DFT results

formula	symmetry	method	ionisation energy [eV]
Ag1 Na1 O4 Sc2 (01-12) surface	No. 164	r2SCAN+rVV10	4.85